crystal & symmetry & system & theory & remark & result \\
\hline
Ca$_{6}$SiO$_{8}$ & Fm$\bar{3}$m, No. 225 & - & HSE06 & - & theoretical minimum vertical gap between the valence and conduction bands 4.51 eV; density ρ 3.25 g/cm3; formation energy with respect to competing phases 157 meV per atom \\
Bi$_{4}$Mg$_{8}$ZnO$_{18}$ & P3, No. 143 & spin-restricted & r2SCAN & - & theoretical minimum vertical gap between the valence and conduction bands 0.83 eV \\
Ag$_{3}$PSe$_{4}$ & Pmn2$_{1}$, No. 31 & - & HSE06 & - & theoretical minimum vertical gap between the valence and conduction bands 1.55 eV \\
GaAsSe$_{3}$ & Cmc2$_{1}$, No. 36 & - & rev-vdW-DF2 & - & theoretical minimum vertical gap between the valence and conduction bands 1.38 eV \\
α-zinc pyrovanadate & - & - & HSE06 & - & theoretical minimum vertical gap between the valence and conduction bands 4.10 eV \\
BaRh$_{2}$Ge$_{4}$S$_{6}$ & Pbca, No. 61 & - & HSE06 & - & theoretical minimum vertical gap between the valence and conduction bands 2.06 eV; theoretical band gap including spin-orbit coupling 2.06 eV \\
ZnGeTeO$_{6}$ & P4$_{2}$nm, No. 102 & - & HSE06 & - & theoretical minimum vertical gap between the valence and conduction bands 2.75 eV; theoretical band gap including spin-orbit coupling 2.76 eV; density ρ 6.43 g/cm3; formation energy with respect to competing phases 13 meV per atom \\
La$_{3}$NbO$_{7}$ & Cmcm, No. 63 & - & HSE06 & - & theoretical minimum vertical gap between the valence and conduction bands 4.47 eV \\
AgPS & Pbcn, No. 60 & - & HSE06 & - & theoretical minimum vertical gap between the valence and conduction bands 1.76 eV; theoretical band gap including spin-orbit coupling 1.75 eV \\
alpha-zirconium molybdate & - & - & HSE06 & - & theoretical minimum vertical gap between the valence and conduction bands 4.58 eV; theoretical band gap including spin-orbit coupling 4.46 eV \\
CuAuGa$_{2}$Te$_{2}$Se$_{2}$ & C2, No. 5 & - & HSE06 & - & theoretical minimum vertical gap between the valence and conduction bands 0.74 eV; theoretical band gap including spin-orbit coupling 0.59 eV \\
chalcopyrite CaGeN$_{2}$ & - & - & r2SCANh & - & theoretical minimum vertical gap between the valence and conduction bands 4.09 eV; theoretical band gap including spin-orbit coupling 4.09 eV; density ρ 4.47 g/cm3; formation energy with respect to competing phases 9 meV per atom \\
ErTa$_{3}$O$_{9}$ & P2$_{1}$/m, No. 11 & - & HSE06 & 4f levels left out & theoretical minimum vertical gap between the valence and conduction bands 5.11 eV; theoretical band gap including spin-orbit coupling 4.89 eV \\
Ca4HfN4 & P-1 & - & HSE06 & - & theoretical minimum vertical gap between the valence and conduction bands 2.27 eV; theoretical band gap including spin-orbit coupling 2.14 eV; density ρ 4.34 g/cm3; formation energy with respect to competing phases -13 meV per atom \\
TlTmTe$_{2}$ & R$\bar{3}$m, No. 166 & - & HSE06 & 4f levels left out & theoretical minimum vertical gap between the valence and conduction bands 2.07 eV; theoretical band gap including spin-orbit coupling 0.85 eV \\
Pb2LuTaO6 & I4/m & - & HSE06 & - & theoretical minimum vertical gap between the valence and conduction bands 3.30 eV; theoretical band gap including spin-orbit coupling 2.79 eV; density ρ 10.25 g/cm3 \\
scheelite hafnium germanate & - & - & HSE06 & - & theoretical minimum vertical gap between the valence and conduction bands 6.36 eV \\
Magnéli phase V$_{6}$O$_{11}$ & - & - & HSE06 & - & theoretical minimum vertical gap between the valence and conduction bands 1.25 eV; density ρ 4.69 g/cm3; formation energy with respect to competing phases 20 meV per atom \\
BaTi(AsO$_{4}$)$_{2}$ & C2/m, No. 12 & - & HSE06 & - & theoretical minimum vertical gap between the valence and conduction bands 4.46 eV; theoretical band gap including spin-orbit coupling 4.44 eV; density ρ 4.27 g/cm3; formation energy with respect to competing phases -26 meV per atom \\
Ho3ONSe2 & C2/m & - & HSE06 & 4f levels left out & theoretical minimum vertical gap between the valence and conduction bands 2.99 eV \\
K$_{3}$BiTe$_{3}$ & P2$_{1}$3, No. 198 & - & r2SCAN+rVV10 & - & theoretical minimum vertical gap between the valence and conduction bands 1.77 eV \\
HgAsO$_{3}$ & P$\bar{3}$1m, No. 162 & - & r2SCAN & - & theoretical minimum vertical gap between the valence and conduction bands 2.10 eV \\
anti-Ruddlesden-Popper Ca$_{4}$P$_{2}$O & - & - & r2SCAN+rVV10 & - & theoretical minimum vertical gap between the valence and conduction bands 1.82 eV \\
BaYCuSe$_{3}$ & Cmcm, No. 63 & - & HSE06 & - & theoretical minimum vertical gap between the valence and conduction bands 2.12 eV; density ρ 5.61 g/cm3; formation energy with respect to competing phases -55 meV per atom \\
Ga$_{2}$AlSb$_{3}$ & I$\bar{4}$m2, No. 119 & - & HSE06 & - & theoretical minimum vertical gap between the valence and conduction bands 1.12 eV; theoretical band gap including spin-orbit coupling 0.88 eV \\
CuGePS & Pca2$_{1}$, No. 29 & - & HSE06 & - & theoretical minimum vertical gap between the valence and conduction bands 1.56 eV; theoretical band gap including spin-orbit coupling 1.26 eV \\
WSiO$_{5}$ & C2/c, No. 15 & - & HSE06 & - & theoretical minimum vertical gap between the valence and conduction bands 3.86 eV \\
La$_{3}$CuSiS$_{7}$ & P6$_{3}$, No. 173 & - & HSE06 & - & theoretical minimum vertical gap between the valence and conduction bands 2.81 eV; theoretical band gap including spin-orbit coupling 2.64 eV \\
In2GeS & I-42d & - & HSE06 & - & theoretical minimum vertical gap between the valence and conduction bands 0.69 eV; theoretical band gap including spin-orbit coupling 0.67 eV \\
Mg$_{6}$VO$_{8}$ & Fm$\bar{3}$m, No. 225 & - & HSE06 & - & theoretical minimum vertical gap between the valence and conduction bands 2.95 eV; density ρ 3.65 g/cm3; formation energy with respect to competing phases 36 meV per atom \\
HgZn$_{2}$Te$_{3}$ & Imm2, No. 44 & - & HSE06 & - & theoretical minimum vertical gap between the valence and conduction bands 1.38 eV; theoretical band gap including spin-orbit coupling 1.09 eV \\
In$_{2}$SbP & P$\bar{4}$m2, No. 115 & - & HSE06 & - & theoretical minimum vertical gap between the valence and conduction bands 0.33 eV \\